At the r2SCAN level, RbRh2As2 (I4/mmm) shows a volume of 22.6 Å³/atom.